Computed values

Ca$_{12}$N$_4$As$_3$P in Pm; PET-MAD-S 1.6 (machine-learned potential); heat of formation: -1.29 eV atom⁻¹
WMoSe$_2$Te$_2$ in Pm; optB88-vdW (remark: doubtful: it includes the strain energy of another functional's geometry); heat of formation: -0.34 eV atom⁻¹
Mg3CdO4 in Pm-3m; DFT-PBE; heat of formation: -2.14 eV atom⁻¹
rock-salt AgCl in Fm-3m; PET-OMAD-S+D3(BJ) (machine-learned potential); heat of formation: -0.43 eV atom⁻¹; vs measured: formation enthalpy -127 kJ/mol, or -0.658 eV/atom (298 K)
AlB$_3$N$_2$P$_2$ in Cm; DFT-r2SCAN; heat of formation: -0.53 eV atom⁻¹
K2BrI in P4/mmm; PET-OMAD-S+D3(BJ) (machine-learned potential); heat of formation: -1.85 eV atom⁻¹
PbSiCSn in Pmm2, sheet, 1 layer; PET-OMat-S (machine-learned potential) (remark: doubtful: it includes the strain energy of another functional's geometry); heat of formation: 0.40 eV atom⁻¹
V2WC3 in P-62c; PET-OMat-S (machine-learned potential); heat of formation: -0.22 eV atom⁻¹
Zn$_5$CdSe$_3$Te$_3$ in P31m; DFT-PBEsol; heat of formation: -0.50 eV atom⁻¹
AlB$_3$Sb$_2$As$_2$ in Cmm2; DFT-PBEsol; heat of formation: 0.30 eV atom⁻¹
GeCSi4 in P-1; DFT-PBE (remark: doubtful: it includes the strain energy of another functional's geometry); heat of formation: 0.13 eV atom⁻¹
CdHg$_2$Zn$_2$Te$_5$ in Cm; DFT-PBE (remark: doubtful: it includes the strain energy of another functional's geometry); heat of formation: -0.26 eV atom⁻¹
HfZrTi$_2$O$_8$ in P1; DFT-PBEsol; heat of formation: -3.32 eV atom⁻¹
GaAl$_2$AsP$_2$ in Imm2; MACE-MPA-0+D3(BJ) (machine-learned potential); heat of formation: -0.48 eV atom⁻¹
GaAlBi$_2$ in P3m1; DFT-PBEsol; heat of formation: 0.10 eV atom⁻¹
NiCo$_2$SiGe in P3m1; PET-OMat-S (machine-learned potential); heat of formation: -0.30 eV atom⁻¹
Ti$_2$Zr$_3$N$_5$ in Immm; DFT-r2SCAN (remark: doubtful: it includes the strain energy of another functional's geometry); heat of formation: -1.93 eV atom⁻¹
NiCuAl in P3m1; PET-OMat-S (machine-learned potential); heat of formation: -0.23 eV atom⁻¹
Rb$_2$Pd$_3$Se$_4$ in Fddd; PET-OMAD-S (machine-learned potential); heat of formation: -0.71 eV atom⁻¹
Sn4Pb3GeSe8, sheet; DFT-PBE; heat of formation: -0.40 eV atom⁻¹
Hf$_3$Ti$_2$N$_5$ in Immm; PET-OMAD-S (machine-learned potential); heat of formation: -1.93 eV atom⁻¹
Sr2Br2ClI in P3m1; DFT (LDA); heat of formation: -2.15 eV atom⁻¹
alpha-quartz GeO$_2$; MACE-MPA-0 (machine-learned potential); heat of formation: -1.79 eV atom⁻¹; vs measured: formation enthalpy -1.9164 eV/atom (hexagonal, 298 K, fluorine bomb calorimetry)
Cd$_2$Hg$_2$MgZnTe$_6$ in C2; DFT-PBEsol (remark: doubtful: it relaxed to a cell whose proportions differ from the given one's by over 8%); heat of formation: -0.37 eV atom⁻¹
Zr$_{12}$MnNiTe$_4$ in P$\bar{6}$2m; DFT-r2SCAN; heat of formation: -0.60 eV atom⁻¹
Ni$_4$Fe$_3$Pt in I4/mmm; DFT-PBEsol; heat of formation: -0.08 eV atom⁻¹
In$_2$Al$_5$AsSbP$_5$ in Cm; PET-MAD-S 1.6 (machine-learned potential); heat of formation: -0.53 eV atom⁻¹
In4AlP2As3 in Cm; DFT-PBEsol; heat of formation: -0.24 eV atom⁻¹
HfNb$_2$VO$_8$ in P2/m; DFT-PBEsol; heat of formation: -2.86 eV atom⁻¹
fluorite-type LuH$_2$ in Fm$\bar{3}$m; PET-OMat-S (machine-learned potential); heat of formation: -0.70 eV atom⁻¹; vs measured: formation enthalpy -208 kJ/mol
Rb$_2$O$_6$IBr in R3m; DFT-r2SCAN; heat of formation: -0.88 eV atom⁻¹
Fe$_2$CoNi in I$\bar{4}$m2; DFT-PBEsol; heat of formation: 0.01 eV atom⁻¹